{"compound": "InGaZnO4 (amorphous, low density, 5.53 g/cm³)", "system": "Ga atom (bonded to 4 O at 1.82 to 1.88 Å), defect-free, melt-quenched sample 4", "method": "r2SCAN with semicore states", "remark": "such values missed their lab check; a learned potential made the glass", "quadrupole interaction constant C_Q of the ⁷¹Ga nucleus [MHz]": 27.5}
{"compound": "glassy Ga2O3", "system": "Ga atom (bonded to 5 O; 3.21 Å from the defect) at an O vacancy (charge +2; the missing O was bonded to 3 Ga; nearest metals Ga at 1.8 Å, Ga at 2.2 Å, Ga at 2.4 Å, Ga at 2.4 Å and Ga at 3.2 Å)", "method": "LAK on r2SCAN geometries", "remark": "such values missed their lab check; a learned potential made the glass; includes a lasting rearrangement of the glass", "quadrupole interaction constant C_Q of the ⁷¹Ga nucleus [MHz]": 17.2}
{"compound": "amorphous mixed oxide of indium, gallium and zinc in the atomic proportions 1:3:2", "system": "Ga atom (bonded to 4 O; 3.10 Å from the defect) at an O vacancy holding one H (charge +1; as H on metal; the missing O was bonded to 1 In, 1 Ga and 1 Zn; nearest metals Zn at 1.7 Å, Ga at 2.0 Å, In at 2.6 Å, Ga at 3.1 Å and Ga at 3.2 Å)", "method": "HSE06 on r2SCAN geometries", "remark": "such values missed their lab check; a learned potential made the glass", "quadrupole interaction constant C_Q of the ⁷¹Ga nucleus [MHz]": 17.0}
{"compound": "amorphous mixed oxide of indium, gallium and zinc in the atomic proportions 2:2:1", "system": "Ga atom (bonded to 6 O; 3.16 Å from the defect) at interstitial H (charge +1; as a hydroxyl; nearest metals Ga at 2.4 Å, Zn at 2.6 Å, In at 2.7 Å, Ga at 2.8 Å and In at 2.9 Å)", "method": "HSE06 on r2SCAN geometries", "remark": "such values missed their lab check; a learned potential made the glass", "quadrupole interaction constant C_Q of the ⁷¹Ga nucleus [MHz]": -3.1}